First-principles data

At the HSE06+D3(BJ) level, Bi2SbGaS6 (R3m, No. 160) (at 1.5 GPa) shows a theoretical band-gap energy of 0.72 eV.
According to DFT (r2SCAN), CaScIn6 (P4/mmm, No. 123) has a ΔHf of -0.40 eV per atom.